First-principles data

triclinic MgTiO₃ (100) in #2, 15.1 Å slab by PBEsol → calculated direct band gap 3.534 eV; vs experiment: bulk MgTiO3 (geikielite, R-3): band gap = 3.7 eV
CsReCl6 in R-3, (11-20) surface, 9.3 Å film by HSE06 → calculated bandgap energy 1.15 eV
hexagonal HfNbN₂ in #187, B-on-N substitution (next to 3 Hf and 3 Nb), 1 out of 24 by r2SCAN → cell parameter a 3.067 Å, unit cell dimension c 16.48 Å, average nearest-neighbor distance at the 6-coordinate dopant site 2.243 Å, ΔV/V (per-atom volumes) 0.646 %
triclinic K₂MnHgCl₆ (110) in #2, 3.6 Å slab by PBEsol+DMFT (remark: not the ground state) → maximum long-time d-shell magnetic moment in the paramagnetic phase 4.863 μ_B, max. d-shell μ_inst 4.877 μ_B